Q: What does GGA-PBE give for In2Ga2Sb3As [Pm] (2 + 2 superlattice)?
A: The atomic volume is 32 Å³/atom.

Task: estimate the SevenNet-l3i5 (machine-learned potential) result for MgCdZn2O4 [P4/mmm] (1 + 1 superlattice).
Answer: atomic volume 11 Å³/atom

Task: estimate the GGA-PBEsol result for BaCaNbO6Zr [Cm, no. 8] (1/1 superlattice).
Answer: atomic volume 14 Å³/atom

Task: estimate the SevenNet-l3i5 (machine-learned potential) result for Y2AlN3 [Immm].
Answer: atomic volume 13 Å³/atom

Q: What does PET-OMAD-S (machine-learned potential) give for AlInP2 [P-4m2, no. 115]?
A: The atomic volume is 23 Å³/atom.

Task: estimate the GFN1-xTB (tight binding) result for Al2AsGa2P2Sb [Pm, no. 6].
Answer: atomic volume 23 Å³/atom

Task: estimate the DFT-LDA result for BrCaCl [P2/m, no. 10] (1/1 superlattice).
Answer: atomic volume 28 Å³/atom

Task: estimate the PET-OMat-S+D3(BJ) (machine-learned potential) result for I6MgSn2 [P-31m, no. 162].
Answer: atomic volume 38 Å³/atom

Q: What does optB88-vdW give for Mo6NbW [Pmmm, no. 47] (1/1 superlattice)?
A: The atomic volume is 16 Å³/atom.

Q: What does PET-OMAD-S (machine-learned potential) give for P2Ta [I4/mmm, no. 139]?
A: The atomic volume is 14 Å³/atom.

Task: estimate the PET-OMAD-S (machine-learned potential) result for AlInN6Sc4 [Pmmn, no. 59] (2/2 superlattice).
Answer: atomic volume 11 Å³/atom

Q: What does MACE-MPA-0 (machine-learned potential) give for AsFeGaO6Sb [R3, no. 146] (1/1 superlattice) (remark: not the ground state)?
A: The atomic volume is 14 Å³/atom.